Computed values

1. the reaction 2 MoOCl4(g) + 7 SiH2Cl2(g) → MoSi2(s) + MoO2Cl2(g) + 5 SiCl4(g) + 7 H2(g): optB88-vdW//rev-vdW-DF2 (remark: this method missed its lab check, putting depositions too far uphill) ΔE_elec of reaction -4.68 eV, Gibbs free energy change at 200 °C for gaseous reactants and products each at 1 bar -6.25 eV, Gibbs free energy change at 300 °C for gaseous reactants and products each at 1 bar -6.51 eV, Gibbs free energy change at 400 °C for gaseous reactants and products each at 1 bar -6.79 eV
2. the reaction Ru(dmpd)2(g) + 3/2 CH3OH(g) → Ru(s) + 7 C2H4(g) + 3/2 CO(g), dmpd: 2,4-dimethylpentadienyl: r2SCAN+rVV10//rev-vdW-DF2 (remark: this method missed its lab check, putting depositions too far uphill) ΔE_elec of reaction 5.38 eV, Gibbs free energy change at 200 °C for gaseous reactants and products each at 1 bar 0.04 eV, Gibbs free energy change at 300 °C for gaseous reactants and products each at 1 bar -0.96 eV, Gibbs free energy change at 400 °C for gaseous reactants and products each at 1 bar -1.94 eV
3. reaction Ir(acac)3(g) + Al(CH3CH(CH2)CH3)3(g) → IrAl(s) + 9/2 CH2CCHCCH(g) + 3/2 CO2(g) + 3 CO(g) + 15 H2(g), acac: acetylacetonate: r2SCAN+rVV10//rev-vdW-DF2 (remark: this method missed its lab check, putting depositions too far uphill) ΔE_elec of reaction 29.09 eV, Gibbs free energy change at 200 °C for gaseous reactants and products each at 1 bar 9.93 eV, Gibbs free energy change at 300 °C for gaseous reactants and products each at 1 bar 6.74 eV, Gibbs free energy change at 400 °C for gaseous reactants and products each at 1 bar 3.52 eV
4. reaction MoF6(g) + 3/4 Si2Cl6(g) + 9/4 H2(g) → Mo(s) + 3/2 SiF4(g) + 9/2 HCl(g): RPBE//rev-vdW-DF2 (remark: this method missed its lab check, putting depositions too far uphill) ΔE_elec of reaction -2.80 eV, Gibbs free energy change at 200 °C for gaseous reactants and products each at 1 bar -4.18 eV, Gibbs free energy change at 300 °C for gaseous reactants and products each at 1 bar -4.47 eV, Gibbs free energy change at 400 °C for gaseous reactants and products each at 1 bar -4.75 eV